Task: estimate the r2SCAN+D3(BJ) result for RhV (space group Cmmm, orthorhombic).
Answer: density of states N(E) averaged over approximately E$_F$ ± 0.2 eV 0.575 states/eV per atom and average electron speed at the Fermi level 3.218 10⁵ m/s

Task: estimate the PET-OMAD-S (machine-learned potential) result for AuGaIn$_2$ (space group R3m, rhombohedral).
Answer: atomic volume 22.8 Å^3/atom

Q: What does PBEsol give for Co$_3$CuTi$_2$ (space group R$\bar{3}$m, rhombohedral)?
A: The K$_0$ is 193 GPa.

Q: What does rev-vdW-DF2 give for Pb$_6$S$_5$Te (space group C2/m, monoclinic)?
A: The K$_0$ is 49 GPa.

Task: estimate the PBEsol result for Zn5STe4 (space group R3m) (+2.25% shear strain between [11-20] and [0001]).
Answer: total energy per atom referenced to zero strain 0.903 meV/atom and shearing stress 0.492 GPa

Task: estimate the HSE06 result for AlMoV$_4$ (space group P4/mmm, tetragonal).
Answer: atomic volume 13.7 Å^3/atom

Q: What does mBEEF give for HfNbPtSe6 (space group P3m1) (remark: doubtful: it includes the strain energy of another functional's geometry)?
A: The formation enthalpy is -0.83 eV/atom.

Q: What does SevenNet-0 (machine-learned potential) give for AcAgHP (space group P4/nmm, tetragonal)?
A: The atomic volume is 18.8 Å^3/atom.

Task: estimate the AM05 result for ScSi (space group Cmcm, orthorhombic) (at the lattice parameters of YSi).
Answer: density of states N(E) averaged over approximately E$_F$ ± 0.2 eV 0.603 states/eV per atom and average electron speed at the Fermi level 3.777 10⁵ m/s

Q: What does PBEsol give for In$_5$Sn (space group C2, monoclinic)?
A: The volumetric mass density is 7.424 g/cm^3, the nearest-neighbor distance averaged over all atoms is 3.287 Å, the cell parameter a is 10.02 Å, the b-axis lattice constant is 5.709 Å, the c is 6.411 Å and the β (conventional cell) is 122.3 deg.

Q: What does r2SCAN give for Al$_4$CuRu (space group R$\bar{3}$m, rhombohedral) (remark: doubtful: the smearing may have much effect on the result)?
A: The ρ$_{ph}$(300 K) in the ab plane is 14.78 μΩ·cm, the ρ$_{ph}$(300 K) along c is 39.89 μΩ·cm, the electron-phonon coupling constant λ is 0.531 and the electron MFP at 300 K is 7.415 nm.

Q: What does vdW-DF give for AlAuLiY (space group F$\bar{4}$3m, cubic)?
A: The K$_0$ is 79 GPa.

Task: estimate the TM result for IrPdSi$_2$ (space group Pmc2$_1$, orthorhombic).
Answer: density of states N(E) averaged over approximately E$_F$ ± 0.2 eV 0.226 states/eV per atom

Task: estimate the WC result for MgRbSb (space group P4/nmm, tetragonal).
Answer: calculated energy gap 1.10 eV

Q: What does GLLB-SC give for BrFSn (space group P4/nmm, tetragonal)?
A: The calculated energy gap is 3.43 eV.

Q: What does PBEsol give for GePb$_4$Te$_5$ (space group Immm, orthorhombic)?
A: The average electron effective mass is 0.12 m_0.